Simulation summary

Q: What does DFT (r2SCAN) give for a Zn atom (bonded to 4 O; 3.35 Å from the defect) at an O vacancy (charge +2; the missing O was bonded to 1 In, 1 Ga and 2 Zn; nearest metals Zn at 1.8 Å, In at 2.3 Å, Zn at 2.5 Å, Zn at 3.0 Å and Ga at 3.1 Å) in amorphous In-Ga-Zn-O (In:Ga:Zn = 1:1:2) (remark: such values missed their lab check; a learned potential made the glass; includes a lasting rearrangement of the glass)?
A: The ⁶⁷Zn quadrupolar coupling constant C_Q is 24.5 MHz and the asymmetry parameter of the nuclear quadrupole interaction is 0.44.

Task: estimate the ωB97M-V/SMD//B3LYP-D4 result for the cleavage of the Si–O bond by HF in water for the SiF3-OSi(OH)2F cluster model of SiO2 (3 extra explicit H2O, [etchant] = 1 M, associative pathway) (remark: this method missed its lab check; in ωB97M-V/SMD it lies below a neighboring minimum, so is no barrier from that side).
Answer: Gibbs free energy change at 25 °C from the isolated reactants to the third transition state (transfer of hydrogen) -0.2 kJ mol⁻¹

Task: estimate the RPBE ΔSCF on r2SCAN+rVV10 geometries result for an F atom (in C4F6, which has no bond to the surface; bonded to C; F-C 1.34 Å; one of 4 alike) of reacted octafluorocyclobutane (split into C4F6 (with no bond to the surface) and 2 × F (on Si)) on bare (010) surface of NiSi (space group Pnma, b < a and b < c) (surface concentration Γ = 0.89 nm⁻²) (remark: not checked against measurements; the thin slab distorts; the surface is metastable, as it has a lower form; other products may be lower; a charge-transfer final state, so the main line may lie higher).
Answer: F 1s XPS chemical shift referenced to F bonded to C in the free C4F8 molecule after addition of the adsorbate-free surface's work function -2.08 eV

Task: estimate the r2SCAN + T-matrix and Boltzmann transport result for an In substitutional on Ge in zinc-blende GeSi (ordered host, 1×10²⁰ defects per cm³ in charge state -1, excluding free-carrier scattering) (remark: this method missed its lab check on dopants that give free carriers; the real, disordered material conducts heat much less well).
Answer: lattice thermal conductivity κ_L at 300 K in the mass-only approximation for defect scattering 85.9 W/m-K and LTC at 300 K with the defect modelled solely by changes in interatomic force constants 87.7 W/m-K

Q: What does r2SCAN+rVV10 give for HF adsorbed on fluorinated hexagonal La2O3(0001), with 15.0 F per nm² (molecular adsorption, coverage 0.83 nm⁻²) (remark: not checked against measurements; one of several forms of this termination; the surface is metastable, as it has a lower form)?
A: The adsorption energy, defined as E(adsorbate/surface) − E(surface) − E(free adsorbate) is -0.67 eV.

Task: estimate the PBE0-D3(BJ)/SMD//B3LYP-D4 result for the cleavage of the Ga–Sb bond by HBr in water for the GaCl2(H2O)-SbH2 cluster model of GaSb (alternative to the most favorable pathway found, direct with no intermediate adduct, 3 additional explicit H₂O, 1 M preformed etchant complex) (remark: this method missed its lab check; a structure keeps a stray imaginary mode; the vibrations don't confirm a saddle; the metal has fewer neighbors than in many solids, so may react far more easily than its film; the metal may hold too few waters; ωB97M-V's barriers on metals are below measured ones).
Answer: Gibbs free energy of activation ΔG‡ at 25 °C for the greatest climb from the reactants or any previously reached minimum 74.5 kJ mol⁻¹

Task: estimate the PBE0-D3(BJ) on r2SCAN+rVV10 geometries result for one He atom in TiO2 in non-crystalline form (site of lowest insertion energy in one supercell, nearest atom of the unperturbed glass 2.58 Å from its center, tightest contact He–O 2.62 Å) (remark: not checked against measurements; a learned potential made the glass).
Answer: gas insertion energy E_ins (w.r.t. the free gas, negative for binding) 0.02 eV

Q: What does optB88-vdW//rev-vdW-DF2 give for RuO4(a) → RuO3(a) + O(a) on the Ru(0001) surface with a preadsorbed hydrogen density of 7.9 atoms/nm² (slab cell with a surface area of 1.02 nm²) (remark: the same calculation in rev-vdW-DF2 missed its lab check on clean surfaces' barriers; an adsorbed state may be short-lived; it may split as it lands; no saddle, as the path falls straight to the products; the top lies below the separated reactants or products)?
A: The E_a along the proposed path (from the adsorbed reactant) is -0.12 eV.

Q: What does harmonic transition-state theory on optB88-vdW//rev-vdW-DF2 give for the reaction Rh(acac)(CO)2* → Rh(acac)(CO)* + CO* on Si-terminated MnP-type RhSi(011) (axes b < a < c) (acac: acetylacetonate) (remark: the same calculation in rev-vdW-DF2 missed its lab check on barriers; a lower path, on which other bonds change too, may exist)?
A: The log10 k_fwd (s⁻¹) at 200 °C is 3.9, the log10 k_fwd (s⁻¹) at 300 °C is 5.5, the log10 k_fwd (s⁻¹) at 400 °C is 6.7, the log10 of the reverse rate constant in s⁻¹ at 300 °C, per site at unit coverages is 2.2 and the log10 of the reactive sticking coefficient at 300 °C is 0.0.

Task: estimate the r2SCAN+rVV10 result for the reaction [C2H3O2]* + MoO2Br2 → Br* + [C2H3O2]MoO2Br* at a full inhibitor layer of acetic acid (bound by AcOH + OH* → C2H3O2* + H2O; 5.4 per nm²) on amorphous Al2O3 film surface with an areal OH density of 7.2/nm² (in-plane cell area 1.11 nm²) (remark: not checked against measurements; from a constrained structure, not a true saddle; one patch of a glass that a learned potential made; the reference layer relaxed to a lower form; the slab has a lower form).
Answer: ΔE_TS (vs. separated reactants) 0.44 eV and E_a from the adsorbed state 1.39 eV

Task: estimate the rev-vdW-DF2 result for Hf on Mo's site beside a vacancy of S in free-standing monolayer 2H-MoS2 (remark: such values missed their lab check).
Answer: (0/+1) charge transition level above the VBM -0.21 eV, (0/+1) charge transition level below the CBM 1.94 eV, ε(+1/0) vs. vacuum -6.37 eV, (−1/0) charge transition level above the VBM 0.65 eV, (−1/0) charge transition level below the CBM 1.08 eV and ε(0/-1) vs. vacuum -5.51 eV

Task: estimate the transition-state theory on r2SCAN+rVV10 result for the reaction B-O + NH3 → B-NH2 + H-O of one molecule with one B-O bond in borophosphosilicate glass with a 3:2:14 molar ratio of boron to phosphorus to silicon (model composition Si28B6P4O75) (one representative bond, r = 1.37 Å, attacked atom B (neighbors O ×3), leaving atom O (neighbors B ×1, Si ×1, bond angle 138°)) (remark: not checked against measurements; the glass is a bond-switching model; no tunnelling or back reaction).
Answer: lg A at 25 °C (prefactor A in s⁻¹, incl. ZPVE contribution) 15.5, log10 rate coefficient (s⁻¹, molecule already at the bond, 400 °C) 2.1, log10 of the rate in s⁻¹, normalized per bond, at the equilibrium gas loading for 1 bar and 400 °C -2.1, lg A at 400 °C (prefactor A in s⁻¹, incl. ZPVE contribution) 14.3, log10 rate coefficient (s⁻¹, molecule already at the bond, 900 °C) 7.0 and log10 of the rate in s⁻¹, normalized per bond, at the equilibrium gas loading for 1 bar and 900 °C 1.0

Task: estimate the r2SCAN+rVV10 result for Si5H12 adsorbed on the α-cristobalite SiO2 (101) surface (4.9 single silanols nm⁻²) (molecular adsorption, coverage 0.61 nm⁻²).
Answer: minimum nonbonded Si(ads)···O(surf) distance 3.36 Å

Task: estimate the ωB97M-V//ωB97X-D3(BJ) result for gaseous Zn(dmae)2 (name: bis(2-dimethylaminoethoxo)zinc) (remark: not checked against measurements).
Answer: vertical IE 8.17 eV and adiabatic ionisation energy to the rearranged cation 7.40 eV

Q: What does B2GP-PLYP-D3(BJ)//ωB97X-D3(BJ) give for the gas-phase dissociative electron attachment e⁻ + OAc → CH3CO⁻ + O (parent molecule: the neutral radical of the acetato ligand) (remark: not checked against measurements)?
A: The thermodynamic threshold energy at 0 K is 4.02 eV.

Q: What does ωB97M-V//ωB97X-D3(BJ) give for the gas-phase dissociation Ru(allyl)⁺ → Ru⁺ + allyl (remark: not checked against measurements; unsure, as CCSD(T) disagrees; an atom's spin-orbit lowering may be too small)?
A: The reaction energy for dissociation at 0 K is 3.17 eV.

Task: estimate the DFT (LDA) result for an NbOI2-type monolayer of NbOBr2 (at +1% biaxial strain, relaxed from a polar start) (remark: not checked against measurements).
Answer: theoretical E_gap 0.7 eV

Q: What does r2SCAN-D4//ωB97X-D3(BJ) give for gaseous Mo(CO)2(CNMe) (name: dicarbonyl(methyl isocyanide)molybdenum)?
A: The vertical IE is 7.10 eV.

Q: What does ωB97M-V//ωB97X-D3(BJ) give for gaseous SeH(OMe) (name: hydrido(methoxo)selenium) (remark: not checked against measurements; spin-contaminated)?
A: The vertical electron detachment energy of the anion is 2.16 eV.

Task: estimate the a collision-limit estimate on r2SCAN-D4//PBE0-D3(BJ) result for the gas-phase reaction SiF3(OPh) → SiF3 + OPh (remark: not checked against measurements).
Answer: log10 of an upper bound on the high-pressure rate constant in s⁻¹ at 200 °C -26.6, log10 of an upper bound on the high-pressure rate constant in s⁻¹ at 300 °C -18.5 and log10 of an upper bound on the high-pressure rate constant in s⁻¹ at 400 °C -12.9

Q: What does transition-state theory on rev-vdW-DF2//r2SCAN+rVV10 give for GeH4 adsorbed on amorphous HfO2 film surface with an areal OH density of 6.7/nm² (at a gas pressure of 10 Pa, in a 1.19 nm² simulation cell) (remark: not checked against measurements; one patch of a glass that a learned potential made)?
A: The log10(θ) at adsorption-desorption equilibrium for the intact molecule, 250 °C, reactions ignored is -7.6.

Q: What does PBE0-D3(BJ) give for the gas-phase reaction P(NiPr2)3 → P(NHiPr)(NiPr2)2 + propene (remark: not checked against measurements)?
A: The ΔrH(298 K) is 48.7 kJ mol⁻¹ and the entropy change of the reaction at 298 K and 1 bar is 210 J/(mol K).

Task: estimate the unimolecular rate theory on PBE0-D3(BJ) result for gaseous TaF3 (partial pressure 10 Pa in 100 Pa of N2) (remark: the same calculation in ωB97M-V missed its lab check on main-group rates; the fastest channel needs a change of spin, so may be far slower; a ground state's spin is unsure).
Answer: log10 of an upper bound on the total one-step unimolecular decomposition rate in s⁻¹ at 100 °C -69.0, log10 of an upper bound on the total one-step unimolecular decomposition rate in s⁻¹ at 200 °C -51.6, log10 of an upper bound on the total one-step unimolecular decomposition rate in s⁻¹ at 300 °C -40.3 and log10 of an upper bound on the total one-step unimolecular decomposition rate in s⁻¹ at 400 °C -32.5

Task: estimate the HSE06 ΔSCF on r2SCAN geometries result for an O atom (neighbours Ga at 1.83 Å (which has 5 O), Ga at 1.90 Å (3 O), Ga at 1.92 Å (5 O); 2.64 Å from the defect) at an O vacancy holding one H (charge -1; as H on metal; the missing O was bonded to 1 In and 2 Ga; nearest metals Ga at 1.4 Å, In at 1.9 Å, Ga at 2.1 Å, In at 3.4 Å and Ga at 3.5 Å) in amorphous In-Ga-Zn oxide (In:Ga:Zn = 1:4:1) (remark: not checked against measurements; a learned potential made the glass; metals trap two of the electrons, and in HSE06 such forms are almost never as stable as charge +1; without the cell's charged background, about 0.2 eV higher per unit of positive charge).
Answer: core-electron binding energy shift ΔCEBE of O 1s from the O mean in the defect-free film -0.46 eV